At the r²SCAN level, Al₃Zr₂C₄ (P3m1) shows a bulk modulus K of 198 GPa. In experiments on Al3Zr2C4 (P63mc), the bulk modulus is 195 GPa (ceramic).
According to r²SCAN, VFeB2 (Pmc21) has a bulk modulus K of 253 GPa.
At the r²SCAN level, PbZnCu₄Mg₂ (P6₃/mmc) shows a bulk modulus K of 86 GPa.
According to r2SCAN+rVV10, InPb₂CsO₆ (Cmcm) has a bulk modulus K of 48 GPa.
At the r²SCAN level, ReVB₂ (Amm2) shows a bulk modulus K of 340 GPa.
At the r²SCAN level, TiGeSi (Fdd2) shows a bulk modulus K of 135 GPa.
At the r²SCAN level, chalcopyrite AgAlS2 (I-42d) shows a bulk modulus K of 70 GPa.
At the r²SCAN level, ScNiGe (Pnma) shows a bulk modulus K of 133 GPa.
At the PBE level, Heusler GaTaRu₂ (Fm3̄m) shows a bulk modulus K of 243 GPa.
At the r²SCAN level, Sn₂Nb (Fddd) shows a bulk modulus K of 104 GPa.
According to r2SCAN+rVV10, Ti3W2O11Cl2 (P1) has a bulk modulus K of 72 GPa.
At the r²SCAN level, ordered Ta₀.₅Nb₀.₅N (P6̄m2) shows a bulk modulus K of 347 GPa.
According to PBE, V3Cr2C2H4 (I4/mmm) has a bulk modulus K of 187 GPa.
According to r2SCAN+rVV10, Tl₂GeTe₃ (P2₁/c) has a bulk modulus K of 23 GPa.
According to r²SCAN, Ru₃CoY₂Si₄ (P4̄m2) has a bulk modulus K of 157 GPa.
At the PBE level, Zr3V5N4 (Pmm2) (no spin) shows a bulk modulus K of 214 GPa.
According to r2SCAN+rVV10, Cd₄Ag₂PtPd (P4mm) has a bulk modulus K of 116 GPa.
According to PBE, Ta₃BAs₂ (P6₃/mmc) has a bulk modulus K of 192 GPa.
At the r2SCAN+rVV10 level, AgLi₂Sb (F4̄3m) shows a bulk modulus K of 53 GPa.
At the r²SCAN level, RuLiB (Fddd) shows a bulk modulus K of 147 GPa.
According to r²SCAN, GdCrRu4Si3 (P4/nmm) has a bulk modulus K of 183 GPa.
At the r²SCAN level, Co₄TiMgB₄ (P4/mmm) shows a bulk modulus K of 217 GPa.
According to r2SCAN+rVV10, Ag₂LiI₃ (Cmme) has a bulk modulus K of 15 GPa.
According to r²SCAN, In₂Rh₂MgCa (P2₁/m) (spin-paired calculation) has a bulk modulus K of 85 GPa.